Simulation summary

α-Al2O3 (R-3c), C on Al's site next to Y on Al's site, in its lowest form at each charge
functional: hybrid DFT (HSE06)
remark: the supercell may bias an open shell's anisotropy; not checked against measurements
P_min (q = 0), lowest principal value of the elastic dipole tensor Pij (P > 0 for expansion): 13.9 eV
second-largest principal component of the elastic dipole tensor for charge state 0 (positive if the defect expands the lattice): 21.2 eV
maximum eigenvalue of the elastic dipole tensor Pij for q = 0 (positive = expansive): 30.2 eV

α-quartz SiO2 (P3221), Au on Si's site, in its lowest form at each charge
functional: DFT (r2SCAN)
remark: the supercell may bias an open shell's anisotropy; not checked against measurements
lowest principal value of the force dipole tensor at defect charge q = +1, Fermi level at the top of the valence band (positive when it dilates the crystal): -0.4 eV
P2 (principal elastic dipole components ordered P1 ≤ P2 ≤ P3, positive = expansive), q = +1, EF = E_VBM: 3.5 eV
highest principal component of the elastic dipole tensor, P_max (charge state +1, Fermi level at the valence band maximum, positive for expansion of the host): 12.5 eV